Calculated properties

gas-phase reaction GeEt → Ge + Et by ωB97M-V//PBE0-D3(BJ) → bond dissociation enthalpy (BDE) at 298 K 227.1 kJ/mol, Gibbs free energy change of the reaction at 298 K and 1 bar 192 kJ/mol, Gibbs free energy change of the reaction at 500 K and 1 bar 167 kJ/mol, Gibbs free energy change of the reaction at 700 K and 1 bar 142 kJ/mol
the gas-phase reaction TaF5(NCMe) → TaF5 + MeCN, NCMe: acetonitrile by ωB97M-V//PBE0-D3(BJ) (remark: not checked against measurements) → bond dissociation enthalpy (BDE) at 298 K 91.3 kJ/mol, Gibbs free energy change of the reaction at 298 K and 1 bar 48 kJ/mol, Gibbs free energy change of the reaction at 500 K and 1 bar 16 kJ/mol, Gibbs free energy change of the reaction at 700 K and 1 bar -14 kJ/mol
the gas-phase reaction Ga(tBu)Cl2 → GaCl2 + tBu by ωB97M-V//PBE0-D3(BJ) (remark: not checked against measurements) → bond dissociation enthalpy (BDE) at 298 K 270.6 kJ/mol, Gibbs free energy change of the reaction at 298 K and 1 bar 215 kJ/mol, Gibbs free energy change of the reaction at 500 K and 1 bar 176 kJ/mol, Gibbs free energy change of the reaction at 700 K and 1 bar 138 kJ/mol
the gas-phase reaction In(dmamp)3 → In(dmamp)2 + dmamp, dmamp: 1-dimethylamino-2-methyl-2-propoxo by PBE0-D3(BJ) (remark: not checked against measurements) → bond dissociation enthalpy (BDE) at 298 K 324.1 kJ/mol, entropy of reaction at 298 K and 1 bar 249 J/(mol K)